Simulation summary

Calculations on the reaction HfCl4 → HfCl3* + Cl* at a full inhibitor layer of iodoethane (bound by EtI → C2H4* + I* + ½ H2; 2.5 per nm²), less one molecule per cell, on bare Ru(0001) (1.57 nm² cell, gas at 10 Pa) with transition-state theory on r2SCAN+rVV10 (remark: not checked against measurements; from a constrained structure, not a true saddle; the product can fall back, so it assumes a further step that takes 1 s; with estimated vibrations) yield a log10 of the site-normalised net rate (s⁻¹) at 150 °C, parallel reactions not considered of -0.7, a log10 of the site-normalised net rate (s⁻¹) at 250 °C, parallel reactions not considered of -0.5 and a log10 of the site-normalised net rate (s⁻¹) at 350 °C, parallel reactions not considered of -0.3.

Calculations on the reaction CH3C(O)CHCHCHC* → CH2C(O)CHCHCHC* + H* on Rh(211) with RPBE//rev-vdW-DF2 yield a forward barrier Ea,fwd, referenced to the adsorbed reactant of 1.15 eV.

With r2SCAN-D4//ωB97X-D3(BJ), we obtain for the gas-phase EI fragmentation pathway GaF2Cl + e⁻ → GaF2 + Cl⁺ + 2e⁻ (remark: not checked against measurements) a thermodynamic threshold (T = 0 K) of 17.09 eV.

With RPBE//r2SCAN+rVV10, we obtain for the etch step *ReCl4 + *Cl → ReCl5(g) (the Re is an adatom, and takes Cl from the terrace) on Re(0001) with 1.0 Cl per nm² on its terrace (1.05 nm² cell) (remark: not checked against measurements; a structure isn't fully relaxed) an E_rxn to the adsorbed product (lowest-energy configuration found) of 0.48 eV.

With LAK on r2SCAN geometries, we obtain for the O atom (of those within 4 Å) whose 1s level changes most at an O vacancy (charge +2) in a-InGaZnO4 cooled at a rate of 270 × 10¹² K/s (remark: such values missed their lab check; a learned potential made the glass; some sites aren't minima in HSE06; some sites include a lasting rearrangement of the glass) an average magnitude of C_Q = e²qQ/h for ¹⁷O across 32 sites of 3.84 MHz, a minimum magnitude of the ¹⁷O quadrupolar coupling constant C_Q over 32 sites of 0.80 MHz, a 32-site maximum of the magnitude of C_Q = eQV_zz/h for O-17 of 6.80 MHz, a 1σ variation over 32 sites in the unsigned ¹⁷O NMR quadrupolar coupling C_Q of 1.64 MHz, a mean absolute ¹⁷O NQCC (C_Q) for the 4 sites with a first coordination shell of 2 In and 1 Ga of 5.64 MHz and a mean absolute ¹⁷O NQCC (C_Q) for the 3 sites with a first coordination shell of 2 In and 2 Zn of 2.20 MHz.

With HSE06, we obtain for polar Pca2₁ Hf0.5Zr0.5O2 containing Cr on 6.25% of cation sites together with compensating O-site vacancies on 1.56% of O sites (stress-free, one Hf15Zr15Cr2O63 SQS, monodomain, 1 = long axis, 3 = polarization direction with fluorite as the nonpolar reference) (remark: not checked against measurements) an elastic modulus C11 of 325 GPa, an elastic modulus C22 of 396 GPa, an elastic modulus C33 of 378 GPa, an elastic modulus C23 of 127 GPa, an elastic modulus C13 of 90 GPa and an elastic modulus C12 of 130 GPa.

With transition-state theory on HSE06-D3(BJ)//r2SCAN+rVV10, we obtain for the reaction [C2H3O2]* + Ru(tmm)(CO)3 → [C2H3O2]Ru(tmm)(CO)2* + CO (Ru(tmm)(CO)3 = tricarbonyl(trimethylenemethane)ruthenium) at a full inhibitor layer of acetic acid (bound by AcOH + OH* → C2H3O2* + H2O; 3.9 per nm²), less one molecule per cell, on amorphous Ta2O5 film surface with an areal OH density of 4.7/nm² (supercell area 1.27 nm², p_gas = 10 Pa) (remark: not checked against measurements; from a constrained structure, not a true saddle; one patch of a glass that a learned potential made; the slab has a lower form; with estimated vibrations) an activation energy for reaction out of the adsorbed state from the Arrhenius equation at 250 °C of 1.79 eV, a log10 of the first-order rate constant for reaction of the adsorbed species, in s⁻¹, at 250 °C of -4.6, a log10 of the reverse rate constant in s⁻¹ at 250 °C of 8.3 and a base-10 logarithm of the reactive sticking coefficient, 250 °C of -11.2.

Calculations on one CO2 molecule in H-free amorphous silicon oxycarbide with 9 at.% C (Si42C10O64 model) with r2SCAN on r2SCAN+rVV10 geometries (remark: not checked against measurements; the glass is a bond-switching model; for the intact gas, which may also react with the glass) yield a ΔE_sol (free gas → lowest-energy site, negative if exothermic, median over 5 cells) of -0.23 eV.

Calculations on the reaction SiCl2(g) + Cl* → SiCl3* (insertion in a surface bond) at a surface Si atom on Si(001)-(2×1)-Cl surface with the in-plane lattice strained +3.0% from its unstrained value (A = 2.51 nm² per surface cell) with rev-vdW-DF2//r2SCAN+rVV10 (remark: not checked against measurements) yield a pre-reaction adsorption energy, negative when bound of -0.25 eV and a product energy referenced to the separated reactants of -1.49 eV.

Calculations on an O atom (neighbours Zn at 2.04 Å (which has 4 O), Zn at 2.07 Å (4 O), In at 2.15 Å (5 O), In at 2.21 Å (6 O); 2.74 Å from the defect) at an O vacancy (charge 0; the missing O was bonded to 2 In and 2 Zn; nearest metals Zn at 1.6 Å, In at 2.0 Å, Zn at 2.1 Å, In at 2.3 Å and Zn at 3.4 Å) in a-InZnO (In:Zn = 1:1) (broadening of 1 eV, energy axis shifted so the ZnO peak matches experiment) with r2SCAN with half a core hole (remark: such values missed their lab check; a learned potential made the glass; it may ionize in a larger cell) yield an O K-edge XANES onset energy at σ = 0.25 Mb of 530.96 eV, a center of gravity of the O K-edge absorption from 528 to 548 eV of 538.31 eV, a photon energy of the 1st of 2 absorption maxima at the oxygen K edge of 533.0 eV and a hν at the 2nd of 2 O K-edge absorption maxima of 537.4 eV.

With scalar-relativistic r2SCAN, we obtain for the isolated neutral Ge–Mo diatomic system (lowest-energy electronic solution found) a highest occupied one-electron energy level at an internuclear separation of 1.3 Å of -3.59 eV, a highest occupied one-electron energy level at an internuclear separation of 1.4 Å of -3.89 eV, a highest occupied one-electron energy level at an internuclear separation of 1.5 Å of -4.13 eV, a highest occupied one-electron energy level at an internuclear separation of 1.6 Å of -4.34 eV, a highest occupied one-electron energy level at an internuclear separation of 1.8 Å of -4.65 eV and a highest occupied one-electron energy level at an internuclear separation of 2 Å of -4.86 eV.

With r2SCAN+rVV10, we obtain for an M-phase (P21/c) Hf0.5Zr0.5O2 (110) film with 8 layers of metal ions and vacuum on both sides (layered Hf/Zr ordering, 4 adsorbed H2O per face, 38 Å² surface cell) (remark: not checked against measurements; some molecules are loosely bound and turn easily; sensitive to the arrangement of H) an average bond length d_avg in cation layer 7 counted from the side where the vacuum level is higher of 2.134 Å and an average bond length d_avg in cation layer 8 counted from the side where the vacuum level is higher of 2.130 Å.

With HSE06, we obtain for a gallium dopant on a silicon site (Ga_Si) in 4H-CSi (4H polytype, charge 0, spin 1/2, on the hexagonal site of Si, about C1 symmetry, nucleus: Si with 4 C at 1.87 to 1.90 Å, 4.86 Å from the atom with the most spin) (remark: rough, as it's sensitive to the k-mesh; the isotropic part lacks core polarization) a ²⁹Si isotropic hf coupling (Axx + Ayy + Azz)/3 of 16.5 MHz and an axial spin-dipolar term b of the ²⁹Si A-tensor (A∥ = a_iso + 2b) of -2.96 MHz.

Calculations on pyridine adsorbed on TiN(111), with a full layer of NH in the places of the next N (adsorbed without dissociation, 1.08/nm²) with rev-vdW-DF2 (remark: not checked against measurements; an idealized termination) yield a ΔE_ads (negative means binding) of -0.41 eV.

Calculations on the breaking of the Ga-N bond in a cluster model of GaN, Ga(OH)2(H2O)-NHGa(OH)2(H2O), on reaction with F⁻ in the aqueous phase (plus 3 explicit H2O, etchant conc. 1 M, route beginning with attachment of the incoming group to the metal) with PBE0-D3(BJ)/SMD//B3LYP-D4 (remark: this method missed its lab check; includes the metal's uptake of water; the metal may hold too few waters; forms with a further bridge, which can be much lower, were left out) yield a G_rel of the reactant complex (RC) at 25 °C, with the infinitely separated reactants set to zero of -1.9 kJ mol⁻¹, an activation free energy from the separated reactants to the first transition state (Ga–F bond formation) at 25 °C of 27.2 kJ mol⁻¹, a free energy at 25 °C of the intermediate with the bond unbroken and a new non-aqua ligand on the metal centre, relative to the isolated reactants of -15.6 kJ mol⁻¹, a Gibbs free energy of TS2 (Ga–N bond cleavage) relative to the separated reactants at 25 °C of 38.5 kJ mol⁻¹ and a product-complex free energy at 25 °C, referenced to the free reactants of -23.6 kJ mol⁻¹.

Calculations on bct In with RPBE + Boltzmann transport yield an EMFP at 295 K, ∥ a (ρλ product / phonon-limited resistivity) of 7.13 nm, an EMFP at 295 K, ∥ c (ρλ product / phonon-limited resistivity) of 7.03 nm, a current-weighted electron MFP along a at 295 K of 7.53 nm and a current-weighted average electronic mean free path in the c direction at 295 K of 7.46 nm.

Calculations on cleavage fracture on (010) planes in titanium silicide (TiSi2) (#70) (C54 phase, b < a < c, cleaved at the 1.20 Å interlayer spacing, both surfaces terminated by Ti and Si) with r²SCAN (remark: not checked against measurements) yield a relaxed W_sep (1×1 cell, total for the two surfaces) of 4.30 J m-2, a sum of the unrelaxed surface energies of the two cleavage faces (γ1 + γ2) of 4.58 J m-2, a peak tensile stress in unrelaxed cleavage of 32.7 GPa, a displacement jump at peak traction of 0.6 Å and an unrelaxed cleavage energy per broken bond of 0.56 eV.

Calculations on the gas-phase reaction TaCl4(NMe2) → TaHCl4 + MeN=CH2 with ωB97M(2)//PBE0-D3(BJ) (remark: not checked against measurements) yield a reaction enthalpy change, ΔH_rxn (298 K) of 215.6 kJ mol⁻¹.

With CCSD(T)//ωB97X-D3(BJ), we obtain for gas-phase negative ion formation via e⁻ + YCl2(NCO) → YCl(NCO) + Cl⁻ (remark: not checked against measurements) a thermodynamic threshold (T = 0 K) of 1.78 eV.

With r2SCAN+rVV10, we obtain for MeCHO adsorbed on bare W(110) (adsorbed without dissociation, 0.88/nm²) a Bader net charge on the adsorbed molecule or its fragments of -1.07 e and a ΔWF on adsorption of -0.46 eV.

With ωB97M(2)//PBE0-D3(BJ), we obtain for the gas-phase reaction Si(NMe2)3(OSiH3) → Si(NMe2)3 + OSiH3 (remark: not checked against measurements) a BDE at 298 K of 587.9 kJ mol⁻¹.

With r²SCAN, we obtain for Mo (#229) (uniaxial strain ⊥ (100), zero transverse strain) (remark: past the first instability in r2SCAN) a true stress σ at a tensile strain of 30% of 47.2 GPa and a true stress σ at a tensile strain of 33% of 46.4 GPa.

With rev-vdW-DF2 on r2SCAN+rVV10 geometries, we obtain for Ti adatom on free-standing tetravacancy graphene (missing one C and its 3 nearest neighbours) (remark: the same calculation in r2SCAN+rVV10 missed its lab check) a binding energy at the most stable site, relative to the free atom (positive = bound) of 5.45 eV and an energy of the most strongly bound site measured from the adatom state on the pristine sheet of -3.69 eV.

Calculations on the band of the Si-O stretch of OH bonded to Si (mixed with the bend of OH bonded to Si; motion of the slab's own bonds; the highest in wavenumber of 3 such; one mode per cell) at the reacting site after the step O-SiHCl2* + H2O → O-SiHCl(OH)* + HCl (earlier: SiHCl3 binds at O-H and loses Cl as HCl) on amorphous SiO2 surface model (OH coverage = 4.1 nm⁻²) (in-plane cell area of 1.5 nm²) with r2SCAN+rVV10 (remark: not checked against measurements; one small patch, and a learned potential made the glass; the product may have lower forms) yield an infrared intensity per cell for polarization perpendicular to the surface of 22 km/mol.

Calculations on the band of the torsion of CH3 bonded to N (the lower in wavenumber of 2 such; one mode per cell) at the reacting site after the step N-H* + HfCp(NMe2)3 → N-Hf(C5H5)(NMe2)2* + HNMe2 on (0001) face of beta-Si3N4 carrying 6.0 NH2 sites and 6.0 NH sites per nm² (in-plane cell area of 1.5 nm²) with rev-vdW-DF2 (remark: not checked against measurements; the product may have lower forms; less sure, as it couples to atoms that were held) yield an infrared intensity per cell for polarization perpendicular to the surface of 0.1 km/mol.

With r2SCAN + T-matrix and Boltzmann transport, we obtain for a selenium dopant on an oxygen site (Se_O) in wurtzite OZn (#186) (neutral charge state, defect density 1×10²⁰ cm⁻³) (remark: this method missed its lab check; the longest shear waves are probably too slow) a mean phonon-defect scattering rate τ⁻¹ at 0.5 THz from the mass perturbation VM alone of 0.012 ns⁻¹ and a mean phonon-defect scattering rate τ⁻¹ at 1 THz from the mass perturbation VM alone of 0.18 ns⁻¹.

With PBE0-D3(BJ)/SMD//B3LYP-D4 with no outer waters, we obtain for the aqueous conversion of [Ga(C3H5NO2S)(H2O)3]⁺ (octahedral, singlet, ligand bound by 1 amine N, 1 carboxyl O and 1 thiol S) to [Ga(C3H6NO2S)(OH)(H2O)3]⁺ (octahedral, singlet, ligand bound by 1 amine N and 1 carboxyl O, protonated at thiol S) (balanced by liquid water; ligand, in any protonation state: L-cysteinate) (remark: not checked against measurements) a standard-state Gibbs free energy change (25 °C) of 13.8 kJ mol⁻¹.

With r2SCAN+rVV10, we obtain for monoclinic (P21/c) Hf0.5Zr0.5O2 with Mg on 3.12% of the cation sites and compensating vacancies on 1.56% of the O sites (clamped to the polar phase's (001) plane at -3% biaxial strain, in its own lowest orientation, one quasi-random Zr16Hf15MgO63 cell) an effective coordination number (ECN) of O of 3.4 and an average bond length of O of 2.103 Å.

With r2SCAN-D4//ωB97X-D3(BJ), we obtain for the gas-phase dissociative ionization e⁻ + Sn(OH)(dmamp) → Sn(OH)⁺ + dmamp + 2 e⁻ (dmamp: 1-dimethylamino-2-methyl-2-propoxo) (remark: not checked against measurements) a thermodynamic threshold (T = 0 K) of 10.67 eV.

With PBE0-D3(BJ)//ωB97X-D3(BJ), we obtain for the gas-phase dissociation APTES → CH3CH2OSi(CH2CH2)(OCH2CH3)2 + CH2NH2 (parent molecule: (3-aminopropyl)triethoxysilane) (remark: not checked against measurements) a dissociation energy at 0 K of 3.23 eV.

Calculations on Cl/NiSi2(111) (Si-terminated surface) (Cl areal density 2.0 nm⁻², minimum-energy site) with BEEF-vdW on rescaled rev-vdW-DF2 geometries (remark: the same calculation in rev-vdW-DF2 missed its lab check on pure metals) yield an adsorption energy (Cl taken from gaseous HCl minus ½ H2, negative if exothermic) of -1.25 eV.

With rev-vdW-DF2, we obtain for cyclo[CCHCHCHCH] adsorbate on the Si-terminated IrSi(011) facet (axes b < a < c) a smallest bond length between C of the adsorbate and Si of the surface of 1.90 Å, a smallest bond length between C of the adsorbate and Ir of the surface of 2.30 Å, a max. C-C bond length (adsorbate) of 1.53 Å and a longest C-H bond length in the adsorbate of 1.10 Å.